DFT results

At the r2SCAN level, tetragonal AuVSc2N [P4/mmm] shows a states at the Fermi level of 0.42 per eV per atom. According to r2SCAN, Ca3Pt3Tl2Pb [Amm2] has a states at the Fermi level of 0.40 per eV per atom. According to r2SCAN+rVV10, tetragonal Bi8Cu3Y4 [P-4m2] has a states at the Fermi level of 0.31 per eV per atom. According to r2SCAN, rhombohedral Sn12Au6Ge [R-3] has a states at the Fermi level of 0.32 per eV per atom. At the r2SCAN level, orthorhombic Al2Nb3Ti3 [Pmmm] shows a states at the Fermi level of 0.78 per eV per atom. At the r2SCAN level, orthorhombic AlRh5Sc6 [Immm] shows a states at the Fermi level of 0.40 per eV per atom. According to r2SCAN+rVV10, CsNiNpSe3 [P21/m] has a states at the Fermi level of 0.29 per eV per atom. According to r2SCAN, hexagonal thulium(III) hydride [P-3c1] has a states at the Fermi level of 0.007 per eV per atom. At the r2SCAN level, tetragonal RuAsO4 [I41md] shows a states at the Fermi level of 0.088 per eV per atom. At the r2SCAN+rVV10 level, rhombohedral Nb2TaGa2S6 [R32] shows a states at the Fermi level of 0.25 per eV per atom. At the r2SCAN level, cubic RhRuTiMg [F-43m] shows a states at the Fermi level of 0.61 per eV per atom. According to r2SCAN+rVV10, orthorhombic La4SbTeSe2 [Imma] has a states at the Fermi level of 0.50 per eV per atom. According to r2SCAN, tetragonal Ga7AgBa2 [P-4m2] has a states at the Fermi level of 0.34 per eV per atom. According to r2SCAN, orthorhombic W13Nb3 [Amm2] has a states at the Fermi level of 0.38 per eV per atom. According to r2SCAN, tetragonal RhSrAs [I41md] has a states at the Fermi level of 0.56 per eV per atom. According to r2SCAN, Sr3RhAg2 [Pnma] has a states at the Fermi level of 0.65 per eV per atom. At the r2SCAN level, rhombohedral Ni3La [R-3m] shows a states at the Fermi level of 0.97 per eV per atom. According to r2SCAN, hexagonal CuYSi [P-6m2] has a states at the Fermi level of 0.51 per eV per atom. According to r2SCAN, tetragonal Mn5Ge3 [I4/mcm] has a states at the Fermi level of 0.42 per eV per atom. At the r2SCAN level, tetragonal SnVHf10Sb4 [I422] shows a states at the Fermi level of 0.64 per eV per atom. At the r2SCAN level, cubic TaMn2Si [Fm-3m] shows a states at the Fermi level of 0.67 per eV per atom. According to r2SCAN, tetragonal Pd2SrGeSi [P4/nmm] has a states at the Fermi level of 0.46 per eV per atom. At the r2SCAN+rVV10 level, tetragonal Bi3Sr4Ba2O2 [I4/mmm] shows a states at the Fermi level of 0.49 per eV per atom. According to r2SCAN, tetragonal Al5Ti2Y [I4/mmm] has a states at the Fermi level of 0.46 per eV per atom.